Nb6RhIr (Pm-3) | r2SCAN | G-modulus: 103 GPa | modulus of elasticity in tension: 267 GPa | Poisson's ratio σ: 0.30 | mass per unit volume: 10.4 g cm⁻³ | bulk modulus: 223 GPa | elastic anisotropy (universal index): 0.57
Ni2Co3S8 (P6_3mc, no. 186) | r2SCAN | G-modulus: 48.6 GPa | modulus of elasticity in tension: 127 GPa | Poisson's ratio σ: 0.30 | mass per unit volume: 4.71 g cm⁻³ | bulk modulus: 107 GPa | elastic anisotropy (universal index): 0.15
MgPtGa4 (Cmcm, no. 63) | r2SCAN | G-modulus: 29.1 GPa | modulus of elasticity in tension: 78.4 GPa | Poisson's ratio σ: 0.35 | mass per unit volume: 7.86 g cm⁻³ | bulk modulus: 83.5 GPa | elastic anisotropy (universal index): 1.8
Mg3Rh (P6_3cm, no. 185) | r2SCAN | G-modulus: 29.1 GPa | modulus of elasticity in tension: 76.7 GPa | Poisson's ratio σ: 0.32 | mass per unit volume: 3.96 g cm⁻³ | bulk modulus: 71.0 GPa | elastic anisotropy (universal index): 0.19
FePd (P4/nmm, no. 129) | r2SCAN | G-modulus: 50.2 GPa | modulus of elasticity in tension: 137 GPa | Poisson's ratio σ: 0.37 | mass per unit volume: 9.82 g cm⁻³ | bulk modulus: 172 GPa | elastic anisotropy (universal index): 2.7
Y3MgPd4 (P4/mmm, no. 123) | r2SCAN | G-modulus: 32.2 GPa | modulus of elasticity in tension: 86.6 GPa | Poisson's ratio σ: 0.35 | mass per unit volume: 7.37 g cm⁻³ | bulk modulus: 94.2 GPa | elastic anisotropy (universal index): 0.08
La6OsCl10 (P-1, no. 2) | r2SCAN+rVV10 | G-modulus: 14.7 GPa | modulus of elasticity in tension: 37.3 GPa | Poisson's ratio σ: 0.26 | mass per unit volume: 4.59 g cm⁻³ | bulk modulus: 25.8 GPa | elastic anisotropy (universal index): 0.82
Ba3ThSe7 (Imm2, no. 44) | r2SCAN+rVV10 | G-modulus: 21.2 GPa | modulus of elasticity in tension: 54.8 GPa | Poisson's ratio σ: 0.29 | mass per unit volume: 5.73 g cm⁻³ | bulk modulus: 43.9 GPa | elastic anisotropy (universal index): 0.31